DFT results

We ran LDA on NbS₈TaW₂ (space group Pmm2, orthorhombic) (+4.5% isotropic strain within the (010) plane) and found that its volume per atom is 19.1 Å^3/atom.
We ran PBE on CoLa₂O₆Sn (space group Fm3̄m, cubic) (pressure: 10 GPa) and found that its volume per atom is 12.0 Å^3/atom.